Calculated properties

compound & symmetry & system & functional & remark & result \\
\hline
the reaction Rh(acac)(CO)2* → Rh(acac)(CO)* + CO* on Al/Rh-terminated RhAl(110) & - & acac: acetylacetonate & optB88-vdW//rev-vdW-DF2 & this method puts whole depositions too far uphill & reaction energy for separately adsorbed reactants and products -0.70 eV \\
bare Cu(111) & - & reaction HfCp2Me2 → HfC11H13* + CH3* (HfCp2Me2 = bis(cyclopentadienyl)dimethylhafnium), 0.88 nm² cell & rev-vdW-DF2//r2SCAN+rVV10 & not checked against measurements & reaction energy before product desorption, relative to the separated reactants -0.47 eV \\
a single Co adatom on one layer of pseudomorphic Pd on Mo(110) & - & - & r2SCAN+rVV10 & not checked against measurements; the added element's arrangement is assumed & hopping barrier along the easiest diffusion direction 0.364 eV \\
F_O in amorphous In-Ga-Zn-O (In:Ga:Zn = 5:1:3) & - & where the host O had one 1.99 Å bond to Zn and two bonds to In of 2.05 and 2.09 Å & HSE06 & a learned potential made the glass; not checked against measurements; one site in one model & incorporation energy of ½F2 into the O vacancy (initial charge 0, final charge +1, Fermi energy at the CBM, negative if exothermic) -4.41 eV; incorporation energy of ½F2 into the O vacancy (initial charge +2, final charge +1, Fermi energy at the CBM, negative if exothermic) -4.45 eV \\
bare Mo(110) vs. a-SiO2 (4.1 OH/nm²) & - & initial uptake of trimethylindium after the inhibitor aniline (100 Pa; a full layer wherever it stays), p_precursor = 10 Pa & transition-state theory on rev-vdW-DF2//r2SCAN+rVV10 (no better than guessing on published processes) & this method missed its lab check on sticking probabilities; first steps on ideal surfaces, not a film's selectivity; one patch of a glass that a learned potential made; the slab has a lower form; this approach missed its lab check on selectivity & base-10 logarithm of the uptake rate on Mo(110) relative to SiO2 at 150 °C -14.5; base-10 logarithm of the uptake rate on Mo(110) relative to SiO2 at 250 °C -12.3; base-10 logarithm of the uptake rate on Mo(110) relative to SiO2 at 350 °C -10.5 \\
C-for-Cl substitution in a freestanding monolayer of BiOCl & - & - & HSE06 & the same atoms are lower as another defect; such values missed their lab check & (+2/-2) defect level above the top of the valence band 2.90 eV; (+2/-2) defect level below the bottom of the conduction band 0.87 eV; (+2/-2) transition level referenced to vacuum -5.28 eV \\
anatase TiO2:Sn (1 Sn_Ti per 16 f.u.) & - & fully relaxed, P-4m2, axes of the ideal anatase cell, a ≤ b & PBEsol on r2SCAN+rVV10 geometries & not checked against measurements & average a-axis dynamical effective charge of oxygen -3.16 e; average Born effective charge of O along the b axis -3.16 e; mean oxygen Born dynamical charge along c -2.79 e \\
gas-phase ion-pair production with cation rearrangement (e⁻ + Al(CF3)Cl2 → Al(CF3)Cl⁺ + Cl⁻ + e⁻) & - & - & PBE0-D3(BJ)//ωB97X-D3(BJ) & not checked against measurements & thermochemical threshold E_th(0 K) 8.01 eV \\
Zn at the Cu(111)/3C-SiC(111) coincidence interface with Si-terminated SiC & - & 0.72 nm² of interface per solute atom, surface cell ratio 13:9, relative rotation 13.9°, residual SiC strain -1.4% / -1.4% & r2SCAN & not checked against measurements; an idealized interface, with no sites tried inside the SiC; the conductor would break within itself first & surface segregation energy, substitutional solute in bulk Cu to the Cu fracture surface, negative if bound -0.25 eV \\
the first transition state in the aqueous oxidation of the Ge-Si bond of Ge(SiH3)2(OH)-SiH3 (a cluster model of SiGe) by H2O2 & - & 3 further explicit waters, etchant at 1 mol/L, multistep oxidation; at this point: Si-O forms and 2 H transfers & ωB97M-V/SMD//B3LYP-D4 & - & Ge-Si Wiberg bond order (bond to the leaving group) 0.91; intrinsic atomic orbital partial charge on the central germanium atom 0.23 e; leaving-silicon IAO charge 0.58 e \\
gas-phase reaction CrO2Me2 → CrO2Me + Me & - & - & a collision-limit estimate on r2SCAN-D4//PBE0-D3(BJ) & not checked against measurements & upper bound on log10(k∞/s⁻¹) at 200 °C -7.6; upper bound on log10(k∞/s⁻¹) at 300 °C -3.0; upper bound on log10(k∞/s⁻¹) at 400 °C 0.1 \\
(2×2)-O_hcp/Ru(0001) at θ_O = 0.25 & - & N atom (bonded to C and N, and to Ru of the surface) of intact adsorbed 1,2,4-triazole, coverage = 0.99/nm2 & RPBE ΔSCF on r2SCAN+rVV10 geometries & its lab check passed, but had no case like this & N 1s binding energy (referenced to the Fermi level, calibrated to one measured line) 400.03 eV \\
single iron adatom on suspended monolayer TiS2 (1T polytype) without defects & - & - & HSE06+rVV10 on r2SCAN+rVV10 geometries & the same calculation in r2SCAN+rVV10 missed its lab check & binding strength at the deepest site, measured from the isolated atom (positive if bound) 3.35 eV; energy of the transition state for crossing the sheet, with the free atom as zero -1.58 eV \\
zinc-blende GaSb & F-43m & Na on Ga's site & DD-RSH-CAM & this charge state isn't settled & shortest Na–Sb bond length, q = 0 2.88 Å; sodium displacement from the lattice site in the 0 charge state 1.37 Å; shortest Na–Ga bond length, q = -2 2.88 Å; sodium displacement from the lattice site in the -2 charge state 2.34 Å \\
gaseous Mo(OH)3 & - & name: trihydroxomolybdenum & binary-encounter-Bethe (BEB) theory on Hartree-Fock orbitals with an ωB97M-V threshold & not checked against measurements; Hartree-Fock's electronic state may differ from DFT's & maximum of the total ionization cross section σ_ion(E) for electron collisions 9.79 Å²; electron energy at the peak of the ionisation cross section 92 eV \\
ZrNbP & No. 62 & r2SCAN-relaxed structure, b < a < c & LAK & - & areal ballistic conductance for transport normal to the (001) plane 0.384 ×10¹⁵ S/m²; areal ballistic conductance for transport normal to the (100) plane 0.395 ×10¹⁵ S/m²; areal ballistic conductance for transport normal to the (010) plane 0.334 ×10¹⁵ S/m²; areal ballistic conductance for transport normal to the (110) plane 0.350 ×10¹⁵ S/m²; areal ballistic conductance for transport normal to the (101) plane 0.393 ×10¹⁵ S/m²; areal ballistic conductance for transport normal to the (011) plane 0.341 ×10¹⁵ S/m² \\